| compound | system | functional | remark | ²⁹Si isotropic hyperfine coupling constant [MHz] | anisotropic HF interaction constant b for ²⁹Si (defined by A∥ = a + 2b) [MHz] |
|---|---|---|---|---|---|
| silicon (Si) | Cu(i)-Zn(Si), charge 0, spin 1/2, about Cs symmetry, nucleus: Si with 4 Si at 2.36 to 2.37 Å, 2.36 Å from the atom with the most spin, mean of 2 alike | HSE06 | the isotropic part lacks core polarization | -6.37 | -4.20 |